| Compound | Space group | System | Method | Remark | Surface energy [J/m2] |
|---|---|---|---|---|---|
| Ag2AsS3 | Imm2 | (010) surface, 11.4 Å film | LDA | doubtful: it includes the strain energy of another functional's geometry | 0.32 |
| tetragonal Ti3MoRh2 | P4/mmm, No. 123 | (110) face, 8.8 Å thick | LDA | doubtful: it includes the strain energy of another functional's geometry | 2.58 |
| tetragonal LaAg2Zn2 | I4/mmm, No. 139 | (100) face, 8.5 Å thick | HSE06 | doubtful: it includes the strain energy of another functional's geometry | 0.85 |
| Mn2Co4Ga2C | I4/mmm | (101) surface, 4.2 Å film | HSE06 | doubtful: it includes the strain energy of another functional's geometry | 1.34 |
| VRuRhZn | F-43m | (110) surface, 8.4 Å film | MACE-MPA-0 (machine-learned potential) | - | 1.95 |
| trigonal LaSnSbO6 | P312, No. 149 | (11-20) face, 5.3 Å thick | PBEsol | - | 1.17 |
| cubic KSbF6 | Fm-3m, No. 225 | (001) face, 4.5 Å thick | PBEsol+D3(BJ) | - | 0.15 |
| trigonal Au2Cu3InSn6 | P-3m1, No. 164 | (10-10) face, 7.4 Å thick | r²SCAN | - | 0.60 |
| rhombohedral Hf2Ti2C3N | R-3m, No. 166 | (11-20) face, 4.7 Å thick | HSE06 | doubtful: it includes the strain energy of another functional's geometry | 3.73 |
| hexagonal TaZn3 | P63/mmc, No. 194 | (0001) face, 20.0 Å thick | r²SCAN | - | 1.94 |
| RbAu3Si | R3m | (11-20) surface, 17.0 Å film | LDA | doubtful: it includes the strain energy of another functional's geometry | 0.73 |
| Ag2ZnIn | I4/mmm | (100) surface, 6.2 Å film | HSE06 | doubtful: it includes the strain energy of another functional's geometry | 0.78 |
| Ta3Au | P4/mmm | (110) surface, 9.5 Å film | HSE03 | doubtful: it includes the strain energy of another functional's geometry | 2.27 |
| orthorhombic La3As2S | Immm, No. 71 | (100) face, 8.5 Å thick | GAM | - | 0.93 |
| orthorhombic AuSn | Pnma, No. 62 | (100) face, 4.3 Å thick | HISS | doubtful: it includes the strain energy of another functional's geometry | 0.59 |
| trirutile ZnTa2O6 | - | (001) face, 18.3 Å thick | OFR2 | doubtful: it includes the strain energy of another functional's geometry | 2.09 |